DFT results

## ordered Mg$_{0.5}$Hg$_{0.5}$Te (Pmn2$_{1}$)
HISS+SOC results
theoretical E$_{g}$: 1.4 eV

## Co$_{3}$Mo$_{2}$Si$_{4}$ (Imm2), (0 1 0) surface plane, 11.6 Å thick
GGA-PBEsol results
theoretical E$_{g}$: 0.0 eV

## Pb$_{2}$OPo (P4/nmm)
HSE03 results
theoretical E$_{g}$: 0.8 eV

## In$_{3}$AuSr$_{2}$ (Cm), (0 1 0) surface plane, 7.3 Å thick
GGA-PBEsol results
theoretical E$_{g}$: 0.0 eV